{"formula": "dimerized Si(100) slab (2×1 reconstruction, one terminal H per dimer atom)", "case": "band of the Si-Si stretch of Si bonded to C, two O and Si (mixed with the motion of the slab's own bonds; one mode per cell) at the reacting site after the step Si-H* + Si(nPr)(OMe)3 → Si-Si(nPr)(OMe)2* + MeOH, cell area 1.2 nm²", "xc": "PBEsol", "remark": "the product may have lower forms", "bond length averaged over the stretching bonds [angstrom]": 2.364}
{"formula": "amorphous SiO2 with 4.1 OH per nm²", "case": "band of the antisymmetric C-H stretch of CH3 bonded to N (mixed with the antisymmetric C-H stretch of CH3 bonded to Si; the lower in wavenumber of 2 such; one mode per cell) at the reacting site before the step O-H* + O-SiMe2(NMe2)* → (O)2SiMe2* + HNMe2 (earlier: SiMe2(NMe2)2 binds at O-H and loses NMe2 as HNMe2), 1.5 nm² cell", "xc": "rev-vdW-DF2", "remark": "one small patch, and a learned potential made the glass", "bond length averaged over the stretching bonds [angstrom]": 1.101}